CsN₃(011) slab (space group Pnma) by r2SCAN+rVV10 → surface energy σ 0.12 J/m²
LaNb₄(001) slab (space group P4/nmm) by DFT-PBE → surface energy σ 0.53 J/m²